Task: estimate the r2SCAN result for a (110) slab of Heusler Pd2MnAl (space group Fm-3m) (Pd2MnAl termination above Pd2MnAl).
Answer: mean tensile surface stress (τ11 + τ22)/2 2.0 N/m

Q: What does r2SCAN give for a (101) slab of Ba2TmCu3O6 (space group P4/mmm) (CuO termination above Ba) (remark: 4f levels left out)?
A: The mean tensile surface stress (τ11 + τ22)/2 is 0.8 N/m.

Task: estimate the r2SCAN result for the (101) surface of CsAgF3 (space group I4/mcm) (ending in half a plane of F over half a plane of Ag, half a plane of F and CsF).
Answer: mean tensile surface stress (τ11 + τ22)/2 0.0 N/m

Q: What does r2SCAN give for the (100) surface of Sc4SiS2 (space group Cmcm) (ending in Sc4SiS2 over Sc4SiS2)?
A: The mean tensile surface stress (τ11 + τ22)/2 is 0.1 N/m.

Q: What does r2SCAN+rVV10 give for the (001) surface of Ba3Si2As4 (space group C2/c) (ending in Si over As)?
A: The mean tensile surface stress (τ11 + τ22)/2 is 0.5 N/m.

Q: What does r2SCAN give for the (010) surface of La5Ge2C2 (space group Pbam) (ending in La over Ge)?
A: The mean tensile surface stress (τ11 + τ22)/2 is 0.2 N/m.

Q: What does r2SCAN give for a (11-21) slab of ScCo3Si2 (space group P6/mmm) (half a plane of Co termination above ScCo2Si2)?
A: The mean tensile surface stress (τ11 + τ22)/2 is 2.6 N/m.

Task: estimate the r2SCAN result for the (001) surface of SrCr2As2 (space group I4/mmm) (ending in half a plane of Sr over As).
Answer: mean tensile surface stress (τ11 + τ22)/2 0.6 N/m

Q: What does r2SCAN give for the (110) surface of Mg3Mn2Al18 (space group Fd-3m) (ending in half a plane of MgMn over 2 Al)?
A: The mean tensile surface stress (τ11 + τ22)/2 is 2.0 N/m.

Task: estimate the r2SCAN+rVV10 result for a (1110) slab of MgCd4Te5 (space group I-4m2) (MgCd4Te5 termination above MgCd4Te5).
Answer: mean tensile surface stress (τ11 + τ22)/2 0.2 N/m

Q: What does r2SCAN give for a (110) slab of Fe3Co (space group P4/mmm) (half a plane of FeCo termination above 2 Fe)?
A: The mean tensile surface stress (τ11 + τ22)/2 is 2.2 N/m.

Q: What does r2SCAN+rVV10 give for a (10-11) slab of La3MgBi5 (space group P6_3/mcm) (half a plane of LaBi termination above Bi)?
A: The mean tensile surface stress (τ11 + τ22)/2 is 0.7 N/m.